First-principles data

phonons at Γ and the response to a field (r2SCAN+rVV10) predicts that Ga4SnSb2Se (space group I-42m) has an ε_static as supplied to AMSET of 18.1 and an effective PO phonon energy ħω_PO of 24 meV.

phonons at Γ and the response to a field (r2SCAN+rVV10) predicts that tetragonal bismuth gallium selenide (BiGa2Se4) (space group P4/nnc, #126) has an ε_static as supplied to AMSET of 16.1 and an effective PO phonon energy ħω_PO of 21 meV.

phonons at Γ and the response to a field (r2SCAN+rVV10) gives tetragonal cadmium beryllium telluride (Cd3BeTe4) (space group I-42m, #121) (temperature: 300, bands: hse06, carriers: electrons, doping: 19) an ε_static as supplied to AMSET of 10.3 and an effective PO phonon energy ħω_PO of 21 meV.

phonons at Γ and the response to a field (r2SCAN+rVV10) gives Bi3ScS6 (space group P21/m) (temperature: 600, bands: hse06, carriers: holes, doping: 19) an ε_static as supplied to AMSET of 55.3 and an effective PO phonon energy ħω_PO of 27 meV.

phonons at Γ and the response to a field (r2SCAN+rVV10) predicts that Cd2Zn2TeS3 (space group C2) has an ε_static as supplied to AMSET of 9.6 and an effective PO phonon energy ħω_PO of 34 meV.

phonons at Γ and the response to a field (r2SCAN+rVV10) predicts that tetragonal silver aluminum telluride (AgAl5Te8) (space group P-42m, #111) has an ε_static as supplied to AMSET of 9.5 and an effective PO phonon energy ħω_PO of 29 meV.

phonons at Γ and the response to a field (r2SCAN+rVV10) predicts that orthorhombic sodium copper arsenide (Na2CuAs) (space group Cmcm, #63) has an ε_static as supplied to AMSET of 14.7 and an effective PO phonon energy ħω_PO of 23 meV.

phonons at Γ and the response to a field (r2SCAN) gives tetragonal Ag2CdSiS4 (space group I-42m, #121) an ε_static as supplied to AMSET of 8.9 and an effective PO phonon energy ħω_PO of 29 meV.

phonons at Γ and the response to a field (r2SCAN) gives orthorhombic tantalum nickel selenide (Ta2Ni3Se8) (space group Pbam, #55) an ε_static as supplied to AMSET of 16.3 and an effective PO phonon energy ħω_PO of 17 meV.

phonons at Γ and the response to a field (r2SCAN+D4) gives orthorhombic GeSe an ε_static as supplied to AMSET of 18.0 and an effective PO phonon energy ħω_PO of 25 meV.

phonons at Γ and the response to a field (r2SCAN) predicts that rhombohedral sodium indium chloride (NaInCl3) (space group R3, #146) has an ε_static as supplied to AMSET of 9.3 and an effective PO phonon energy ħω_PO of 21 meV.

phonons at Γ and the response to a field (r2SCAN+rVV10) gives chalcopyrite CuGaTe2 (temperature: 600, carriers: electrons, doping: 19) an ε_static as supplied to AMSET of 13.3 and an effective PO phonon energy ħω_PO of 25 meV.